Simulation summary

r2SCAN meta-GGA predicts that the (110) facet of SnAgMg (No. 139) (6.8 Å film) has a specific surface energy of 0.72 J/m^2.

r2SCAN-L gives the (110) facet of GaRh2V (No. 123) (7.9 Å film) (remark: doubtful: it includes the strain energy of another functional's geometry) a specific surface energy of 1.89 J/m^2.

HSE06 hybrid DFT gives the (11-20) facet of Hf2PSe (No. 160) (3.6 Å film) (remark: doubtful: it includes the strain energy of another functional's geometry) a specific surface energy of 1.15 J/m^2.

DFT (PBEsol) gives the (100) facet of CoNa3O2 (No. 136) (9.3 Å film) a specific surface energy of 0.47 J/m^2.

PET-OMat-S (machine-learned potential) predicts that the (110) surface of Cd2SSe (I41/amd) (7.8 Å film) has a specific surface energy of 0.42 J/m^2.

r2SCAN meta-GGA gives the (100) facet of Au5Ni (No. 12) (13.1 Å film) a specific surface energy of 0.99 J/m^2.

EAM (force field) predicts that the (100) facet of AlAg2Co3 (No. 12) (4.1 Å film) has a specific surface energy of 1.54 J/m^2.

TM gives the (10-10) facet of CoAgRb2Cl6 (No. 164) (11.8 Å film) (remark: doubtful: it includes the strain energy of another functional's geometry) a specific surface energy of 0.15 J/m^2.

r2SCAN meta-GGA predicts that the (010) facet of Hg2CdTe3 (No. 9) (20.7 Å film) has a specific surface energy of 0.21 J/m^2.

HSE06 hybrid DFT predicts that the (110) surface of ScNiCu (I4mm) (4.5 Å film) (remark: doubtful: it includes the strain energy of another functional's geometry) has a specific surface energy of 1.20 J/m^2.

DFT (PBEsol) predicts that the (101) facet of SnIn4 (No. 125) (9.2 Å film) has a specific surface energy of 0.44 J/m^2.

HSE06 hybrid DFT predicts that the (110) surface of YZr2Ga (Cmcm) (8.3 Å film) (remark: doubtful: it includes the strain energy of another functional's geometry) has a specific surface energy of 1.56 J/m^2.